{"formula": "MgSiAsP", "sg": "Cc, no. 9", "xc": "r2SCAN meta-GGA", "elastic stiffness constant C11 [GPa]": 123, "elastic stiffness constant C12 [GPa]": 43.6, "elastic stiffness constant C13 [GPa]": 60.0, "elastic stiffness constant C22 [GPa]": 123, "elastic stiffness constant C23 [GPa]": 60.0, "elastic stiffness constant C33 [GPa]": 82.4}
{"formula": "Na2Mn(NH2)4", "sg": "P2_1/c, no. 14", "xc": "r2SCAN meta-GGA", "elastic stiffness constant C44 [GPa]": 12.1, "elastic stiffness constant C55 [GPa]": 10.6, "elastic stiffness constant C66 [GPa]": 11.6, "elastic stiffness constant C15 [GPa]": 0.4, "elastic stiffness constant C25 [GPa]": 1.8, "elastic stiffness constant C35 [GPa]": -1.3}